Q: What does HSE06 give for an ordered Rb0.2Na0.8I(110) slab [C2/m] (8.8-Å-thick slab)?
A: The calculated electronic band gap is 4.41 eV.

Task: estimate the PBEsol result for Na2Te2AsPO10 [P1].
Answer: calculated electronic band gap 3.44 eV

Q: What does TM give for YPtPdIn [F-43m]?
A: The DOS near EF (about ±0.4 eV) is 0.498 states/eV per atom.

Q: What does optB86b-vdW give for Ni substituting for V in B2 VRu [Pm-3m] (1 in 16)?
A: The DOS near EF (about ±0.4 eV) is 1.306 states/eV per atom.